Computed values

## CH(ads) → C(ads) + H(ads) on Al3Sc(111) with Al/Sc termination
harmonic transition-state theory on r2SCAN+rVV10//rev-vdW-DF2 results
remark: the same calculation in rev-vdW-DF2 missed its lab check on barriers; an adsorbed atom has sunk below the surface
log10 k_b (s⁻¹ per site, unit coverages) at 300 °C: -2.5

## (101)-oriented alpha-cristobalite SiO2 with 4.9 Q3 Si-OH surface sites per nm², band of the antisymmetric deformation of CH3 bonded to C (4 modes per cell) at the reacting site after the step O-H* + Hf(MeCp)2Me(OMe) → O-Hf(MeCp)2(OMe)* + CH4, in-plane cell area of 1.6 nm²
DFT (PBEsol) results
remark: not checked against measurements; the product may have lower forms; rough, from few k-points
IR band intensity per simulation cell (sum over both field directions parallel to the surface): 13 km/mol